DFT results

crystal & space group & theory & phonon energy ħω below which 50% of the resistivity ρ(77 K) arises [meV] \\
\hline
Hf$_{2}$PSe$_{2}$ & R-3m & PBEsol+SOC & 11 \\
SmCuCd & P-62m & DFT (r2SCAN) & 9.3 \\
Ca$_{3}$Al$_{2}$Si$_{2}$ & Immm & DFT (r2SCAN) & 16 \\
YHfPd4Al2 & P-6m2 & PBEsol+SOC & 13 \\
KCu4S3 & P4/mmm & DFT (r2SCAN) & 7.2 \\
YScIn$_{6}$ & P4/mmm & DFT (r2SCAN) & 11 \\
DyRuAsO & P4/nmm & DFT (r2SCAN) & 8.8 \\
Ni2Zn11 & I-43m & DFT (r2SCAN) & 11 \\
SrCuSn$_{2}$ & Cmcm & PBEsol+SOC & 5.8 \\
Ti2Ni-type Mg$_{2}$Pd & - & DFT (r2SCAN) & 12 \\
Ba$_{2}$PtIrN$_{2}$ & Pmmm & PBEsol+SOC & 11 \\
Er$_{2}$MgGe$_{2}$ & P4/mbm & DFT (r2SCAN) & 15 \\
HfCuGe & I4/mmm & DFT (r2SCAN) & 14 \\
CaNi$_{4}$As$_{3}$ & P4/mmm & DFT (r2SCAN) & 8.7 \\
Zr$_{6}$ON$_{2}$ & Pnnm & DFT (r2SCAN) & 19 \\
AlB2-type TaB2 & P6/mmm & DFT (r2SCAN) & 13 \\
Heusler ScPd2Sn & Fm-3m & PBEsol+SOC & 6.4 \\
NbB$_{3}$ & C2/c & DFT (PBEsol) & 26 \\
Th2Tl & I4/mcm & DFT (r2SCAN) & 6.8 \\
Ta3W & Immm & DFT (r2SCAN) & 15 \\
Ba$_{3}$BiO & Pm-3m & DFT (r2SCAN) & 7.9 \\
D023 HfAl$_{3}$ & I4/mmm & PBEsol+SOC & 15 \\
Pt3In7 & Im-3m & DFT (r2SCAN) & 9.1 \\
ScIr$_{2}$In & P4/mmm & PBEsol+SOC & 12 \\